{"compound": "Rb₂Mg₂AsBi", "space_group": "P4mm", "method": "r2SCAN meta-GGA", "hole eff. mass (directional harmonic avg.) [m_e]": 0.502}